Simulation summary

With HSE06 on r2SCAN+rVV10 geometries, we obtain for GaN, layered hexagonal, buckling suppressed by constraint, cation-site dopants Zn (12.5%) and W (4.17%) (unstressed, disorder represented by a single Ga40Zn6W2N48 quasirandom cell) (remark: not checked against measurements) a valence band offset relative to the wurtzite phase (anion-aligned) of 0.03 eV and a LUMO level relative to the wurtzite phase's LUMO, aligned at the anions of 0.17 eV.

With HSE06 on r2SCAN+rVV10 geometries, we obtain for GaN, layered hexagonal, buckling suppressed by constraint, cation-site dopants Sr (8.33%) and Hf (8.33%) (unstressed, disorder represented by a single Ga40Sr4Hf4N48 quasirandom cell) (remark: not checked against measurements) a valence band offset relative to the wurtzite phase (anion-aligned) of 0.31 eV and a LUMO level relative to the wurtzite phase's LUMO, aligned at the anions of -0.11 eV.

With HSE06 on r2SCAN+rVV10 geometries, we obtain for rock salt GaN with Be on 8.33% of the cation sites and Ti on 8.33% of the cation sites (stress-free, one quasi-random Ga40Be4Ti4N48 cell) (remark: not checked against measurements) a valence band offset relative to the wurtzite phase (anion-aligned) of 0.01 eV and a LUMO level relative to the wurtzite phase's LUMO, aligned at the anions of -0.35 eV.

With HSE06 on r2SCAN+rVV10 geometries, we obtain for rock salt AlN with Be on 16.7% of the cation sites and Si on 16.7% of the cation sites (stress-free, one quasi-random Al32Be8Si8N48 cell) (remark: not checked against measurements) a valence band offset relative to the wurtzite phase (anion-aligned) of 0.24 eV and a LUMO level relative to the wurtzite phase's LUMO, aligned at the anions of 0.34 eV.

With HSE06 on r2SCAN+rVV10 geometries, we obtain for Zr-doped zinc-blende Zn0.67Mg0.33O (4.17% of cation sites) with 4.17% compensating cation vacancies (unstressed, disorder represented by a single Zn28Mg16Zr2O48 quasirandom cell) (remark: not checked against measurements) a valence band offset relative to the wurtzite phase (anion-aligned) of 0.27 eV and a LUMO level relative to the wurtzite phase's LUMO, aligned at the anions of -0.15 eV.

Calculations on Li+Si co-substituted rocksalt AlN (cation-site fractions: 8.33% Li, 16.7% Si) (unstressed, disorder represented by a single Al36Si8Li4N48 quasirandom cell) with HSE06 on r2SCAN+rVV10 geometries (remark: not checked against measurements) yield a valence band offset relative to the wurtzite phase (anion-aligned) of -0.61 eV and a LUMO level relative to the wurtzite phase's LUMO, aligned at the anions of 0.19 eV.

Calculations on GaN, layered hexagonal, buckling suppressed by constraint, cation-site dopants Li (12.5%) and Ta (12.5%) (unstressed, disorder represented by a single Ga36Li6Ta6N48 quasirandom cell) with HSE06 on r2SCAN+rVV10 geometries (remark: not checked against measurements) yield a valence band offset relative to the wurtzite phase (anion-aligned) of 0.25 eV and a LUMO level relative to the wurtzite phase's LUMO, aligned at the anions of 0.34 eV.

With HSE06 on r2SCAN+rVV10 geometries, we obtain for zinc-blende AlN doped with 18.8% Be on the cation sublattice and compensated by 6.25% vacancies on the N sublattice (unstressed, disorder represented by a single Al39Be9N45 quasirandom cell) (remark: not checked against measurements) a valence band offset relative to the wurtzite phase (anion-aligned) of 0.15 eV and a LUMO level relative to the wurtzite phase's LUMO, aligned at the anions of -0.39 eV.

Calculations on layered hexagonal (held flat) ZnO with Li on 4.17% of the cation sites and Al on 4.17% of the cation sites (stress-free, one quasi-random Zn44Li2Al2O48 cell) with HSE06 on r2SCAN+rVV10 geometries (remark: not checked against measurements) yield a valence band offset relative to the wurtzite phase (anion-aligned) of -0.03 eV and a LUMO level relative to the wurtzite phase's LUMO, aligned at the anions of 0.05 eV.

With HSE06 on r2SCAN+rVV10 geometries, we obtain for ZB AlN containing 16.7% magnesium and 16.7% tin (cation basis) (unstressed, disorder represented by a single Al32Mg8Sn8N48 quasirandom cell) (remark: not checked against measurements) a valence band offset relative to the wurtzite phase (anion-aligned) of -0.29 eV and a LUMO level relative to the wurtzite phase's LUMO, aligned at the anions of 0.02 eV.

With HSE06 on r2SCAN+rVV10 geometries, we obtain for Zn+Si co-substituted rocksalt Al0.67Sc0.33N (cation-site fractions: 2.08% Zn, 2.08% Si) (unstressed, disorder represented by a single Al30Sc16SiZnN48 quasirandom cell) (remark: not checked against measurements) a valence band offset relative to the wurtzite phase (anion-aligned) of 0.85 eV and a LUMO level relative to the wurtzite phase's LUMO, aligned at the anions of -0.96 eV.

With HSE06 on r2SCAN+rVV10 geometries, we obtain for NaCl-type Al0.67Sc0.33N with silicon substituting for 2.08% of the cations and carbon for 2.08% of the anions (unstressed, disorder represented by a single Al31Sc16SiCN47 quasirandom cell) (remark: not checked against measurements) a valence band offset relative to the wurtzite phase (anion-aligned) of 0.47 eV and a LUMO level relative to the wurtzite phase's LUMO, aligned at the anions of -0.77 eV.